Q: What does AM05 give for ordered Ba0.5Sr0.5O in P4/mmm (remark: doubtful: it includes the strain energy of another functional's geometry)?
A: The ΔE_mix vs. Fm-3m BaO and Fm-3m SrO is 42.16 meV/atom.